- ErRh3C [Pm-3m, no. 221]: LDA+U (remark: doubtful) average DOS within approximately ±0.2 eV of the Fermi level 0.146 states/eV per atom, spin polarisation near the Fermi level -0.44 %